[MACE-MPA-0 (machine-learned potential)] CdAgCu (Imma), -2% biaxial strain in the (010) plane: strain energy = 4.213 meV atom⁻¹, ⟨σ_∥⟩ (tension positive) = -1.889 GPa